Simulation summary

[PBEsol + harmonic transition-state theory on rescaled r²SCAN geometries and vibrations] TaN (P-62m), P migration by the interstitial mechanism, at rest P takes a site of N and pushes that atom out, in the fastest direction, along [001], under 1 bar of P2, as if the solution stayed dilute and no compound formed (remark: not checked against measurements; the small cell strains the interstitial, raising its energy; the small cell strains the saddle, raising its energy; one saddle of the network is mostly a move of host atoms, with an assumed prefactor; a lower path may have been missed): log₁₀[Φ/(atoms m⁻¹ s⁻¹)] at 100 °C = -94.7, log₁₀[Φ/(atoms m⁻¹ s⁻¹)] at 400 °C = -45.0, log₁₀[Φ/(atoms m⁻¹ s⁻¹)] at 800 °C = -22.0
[PBEsol + harmonic transition-state theory on rescaled r²SCAN geometries and vibrations] NbN (P-6m2), F migration by the interstitial mechanism, in the fastest direction, along [001], under 1 bar of F2, as if the solution stayed dilute and no compound formed (remark: not checked against measurements): log₁₀[Φ/(atoms m⁻¹ s⁻¹)] at 100 °C = -30.8, log₁₀[Φ/(atoms m⁻¹ s⁻¹)] at 400 °C = -9.2, log₁₀[Φ/(atoms m⁻¹ s⁻¹)] at 800 °C = 0.9
[r²SCAN+rVV10 + harmonic transition-state theory on rescaled r²SCAN geometries and vibrations] W (Pm3̄n), interstitial B diffusion, p(B₂H₆) = p(H₂) = 1 bar, assuming a dilute solution and no compound formation (remark: the same calculation in r2SCAN missed its lab check on diffusivities): log₁₀[Φ/(atoms m⁻¹ s⁻¹)] at 100 °C = -5.1, log₁₀[Φ/(atoms m⁻¹ s⁻¹)] at 400 °C = 9.6, log₁₀[Φ/(atoms m⁻¹ s⁻¹)] at 800 °C = 16.5
[r²SCAN + harmonic transition-state theory] Si2 Zr1 (Cmcm), interstitial F diffusion, ∥ [100] (fastest axis), P_HF = P_H₂ = 1 bar, dilute behavior assumed, formation of compound phases excluded (remark: not checked against measurements): log₁₀[Φ/(atoms m⁻¹ s⁻¹)] at 100 °C = -15.5, log₁₀[Φ/(atoms m⁻¹ s⁻¹)] at 400 °C = -0.6, log₁₀[Φ/(atoms m⁻¹ s⁻¹)] at 800 °C = 6.4
[r²SCAN+rVV10 + harmonic transition-state theory on rescaled r²SCAN geometries and vibrations] Ta (Im3̄m), interstitial S diffusion, p(H₂S) = p(H₂) = 1 bar, assuming a dilute solution and no compound formation (remark: not checked against measurements; beyond the dilute limit, so only a formal value): log₁₀[Φ/(atoms m⁻¹ s⁻¹)] at 100 °C = 8.8, log₁₀[Φ/(atoms m⁻¹ s⁻¹)] at 400 °C = 13.6, log₁₀[Φ/(atoms m⁻¹ s⁻¹)] at 800 °C = 15.9
[RPBE + harmonic transition-state theory on rescaled r²SCAN geometries and vibrations] Si2 V1 (P6₂22), interstitial O diffusion, direction of maximum diffusivity, lying in (001), in 1 bar H₂O + 1 bar H₂, extrapolated from the dilute limit ignoring compound formation (remark: not checked against measurements; a lower path may have been missed): log₁₀[Φ/(atoms m⁻¹ s⁻¹)] at 100 °C = -21.7, log₁₀[Φ/(atoms m⁻¹ s⁻¹)] at 400 °C = -3.3, log₁₀[Φ/(atoms m⁻¹ s⁻¹)] at 800 °C = 5.5
[r²SCAN + harmonic transition-state theory] B2 Ta1 (P6/mmm), interstitial F diffusion, 1 bar F₂ atmosphere, fastest transport direction, lying in the (001) plane, ideal dilute solution assumed, compound formation excluded (remark: not checked against measurements; the real crystal is probably full of vacancies, unlike this ideal one): log₁₀[Φ/(atoms m⁻¹ s⁻¹)] at 100 °C = -31.8, log₁₀[Φ/(atoms m⁻¹ s⁻¹)] at 400 °C = -9.8, log₁₀[Φ/(atoms m⁻¹ s⁻¹)] at 800 °C = 0.5
[RPBE + harmonic transition-state theory on rescaled r²SCAN geometries and vibrations] Au (Fm3̄m), interstitial B diffusion, p(B₂H₆) = p(H₂) = 1 bar, assuming a dilute solution and no compound formation (remark: the same calculation in r2SCAN missed its lab check on diffusivities): log₁₀[Φ/(atoms m⁻¹ s⁻¹)] at 100 °C = -3.5, log₁₀[Φ/(atoms m⁻¹ s⁻¹)] at 400 °C = 10.5, log₁₀[Φ/(atoms m⁻¹ s⁻¹)] at 800 °C = 17.2
[r²SCAN + harmonic transition-state theory] C1 Nb1 (Fm3̄m), interstitial Cl diffusion, lowest-energy state has Cl occupying a C site with that C displaced, Cl₂ partial pressure 1 bar, assuming dilute solution and no compound (remark: not checked against measurements; the defect's cell may have distorted, which slightly raises its energy; the small cell strains the interstitial, raising its energy; the small cell strains the saddle, raising its energy; a lower path may have been missed; reaching this path from the most stable site may cost more): log₁₀[Φ/(atoms m⁻¹ s⁻¹)] at 100 °C = -129.1, log₁₀[Φ/(atoms m⁻¹ s⁻¹)] at 400 °C = -63.8, log₁₀[Φ/(atoms m⁻¹ s⁻¹)] at 800 °C = -33.4
[RPBE + harmonic transition-state theory on rescaled r²SCAN geometries and vibrations] Ni1 Si1 (Pnma), interstitial I diffusion, I on the Si site with that atom kicked out in the ground state, along the fastest diffusion direction, [010], at 1 bar I2, assuming a dilute solution and no compound formation (remark: not checked against measurements; the lowest interstitial has a host atom off its site, which may take a high barrier to reach; the small cell strains the interstitial, raising its energy; the small cell strains the saddle, raising its energy; one saddle of the network is mostly a move of host atoms, with an assumed prefactor): log₁₀[Φ/(atoms m⁻¹ s⁻¹)] at 100 °C = -96.7, log₁₀[Φ/(atoms m⁻¹ s⁻¹)] at 400 °C = -46.0, log₁₀[Φ/(atoms m⁻¹ s⁻¹)] at 800 °C = -22.4
[r²SCAN+rVV10 + harmonic transition-state theory on rescaled r²SCAN geometries and vibrations] C1 Hf1 (Fm3̄m), interstitial B diffusion, p(B₂H₆) = p(H₂) = 1 bar, assuming a dilute solution and no compound formation (remark: not checked against measurements): log₁₀[Φ/(atoms m⁻¹ s⁻¹)] at 100 °C = -19.5, log₁₀[Φ/(atoms m⁻¹ s⁻¹)] at 400 °C = 1.5, log₁₀[Φ/(atoms m⁻¹ s⁻¹)] at 800 °C = 11.3
[r²SCAN+rVV10 + harmonic transition-state theory on rescaled r²SCAN geometries and vibrations] AuAl2 (Fm-3m), Ar migration by the interstitial mechanism, on the way Ar takes a site of Al and pushes that atom out, under 1 bar of Ar, as if the solution stayed dilute and no compound formed (remark: not checked against measurements; one saddle of the network is mostly a move of host atoms, with an assumed prefactor): log₁₀[Φ/(atoms m⁻¹ s⁻¹)] at 100 °C = -74.9, log₁₀[Φ/(atoms m⁻¹ s⁻¹)] at 400 °C = -34.0, log₁₀[Φ/(atoms m⁻¹ s⁻¹)] at 800 °C = -15.0
[r²SCAN + harmonic transition-state theory] Ta2C (P-3m1), F migration by the interstitial mechanism, in the fastest direction, within the (001) plane, under 1 bar each of HF and H2, as if the solution stayed dilute and no compound formed (remark: not checked against measurements; one saddle of the network is mostly a move of host atoms, with an assumed prefactor): log₁₀[Φ/(atoms m⁻¹ s⁻¹)] at 100 °C = -31.2, log₁₀[Φ/(atoms m⁻¹ s⁻¹)] at 400 °C = -9.6, log₁₀[Φ/(atoms m⁻¹ s⁻¹)] at 800 °C = 0.5
[r²SCAN + harmonic transition-state theory] Mo1 N1 (Pnma), interstitial O diffusion, O on the N site with that atom kicked out in the ground state, along the fastest diffusion direction, [010], at 1 bar O₂, assuming a dilute solution and no compound formation (remark: not checked against measurements; the defect's cell may have distorted, which slightly raises its energy; the lowest interstitial has a host atom off its site, which may take a high barrier to reach; in the undisturbed crystal it would dissolve less, bind to vacancies much more strongly and perhaps move faster; the small cell strains the saddle, raising its energy; one saddle of the network is mostly a move of host atoms, with an assumed prefactor; one hop wasn't confirmed by a DFT saddle, so a barrier may be higher; a lower path may have been missed; reaching this path from the most stable site may cost more): log₁₀[Φ/(atoms m⁻¹ s⁻¹)] at 100 °C = -29.2, log₁₀[Φ/(atoms m⁻¹ s⁻¹)] at 400 °C = -8.4, log₁₀[Φ/(atoms m⁻¹ s⁻¹)] at 800 °C = 1.3